Simulation summary

| Compound | Symmetry | System | Theory | Remark | Result |
|---|---|---|---|---|---|
| MgO | Fm-3m, No. 225 | Nb(Mg), charge +3, atom: O with 1 Nb at 1.99 Å and 5 Mg at 2.18 to 2.29 Å, 2.0 Å from the defect | r2SCAN | - | ground-state q_Bader(O) -1.48 e; shift in the QTAIM atomic charge of O from its value in the defect-free crystal 0.19 e |
| β-Si3N4 | - | Al(Si)–C(N), in its lowest form at each charge | r2SCAN | not checked against measurements | algebraically smallest eigenvalue of P_ij, the elastic dipole tensor, in the 0 charge state (positive if the crystal expands) -4.3 eV; second-largest principal component of the elastic dipole tensor for charge state 0 (positive if the defect expands the lattice) 13.2 eV; highest principal component of the elastic dipole tensor, P_max (charge state 0, positive for expansion of the host) 16.4 eV |
| CH3OH* → CH3* + OH* on the Ir(111) surface with 1.9 (Cp) nm⁻² preadsorbed | - | 1.61 nm² cell | rev-vdW-DF2 | this method missed its lab check on clean surfaces' barriers; the layer has a lower arrangement that the search missed | E_TS − E_IS, with the adsorbed reactant as initial state 1.85 eV; reverse reaction barrier with respect to separately adsorbed products 2.06 eV; transition-state energy relative to the gas-phase reactant 1.29 eV |
| thermal ALD of Mo on Mo(111) from MoO2I2, then HCOOH | - | doses: 10 Pa for 2 s then 100 Pa for 10 s, with 5 s purges | a mean-field microkinetic model on RPBE//rev-vdW-DF2 (worse than guessing on published processes) | this model missed its lab check; a real surface may go on oxidising; no growth of Mo; that may be false, as this functional puts deposition too far uphill | net Mo growth per cycle at 100 °C 0.00 atoms/nm²; net Mo growth per cycle at 200 °C 0.00 atoms/nm²; net Mo growth per cycle at 300 °C 0.00 atoms/nm²; net Mo growth per cycle at 400 °C -0.11 atoms/nm² |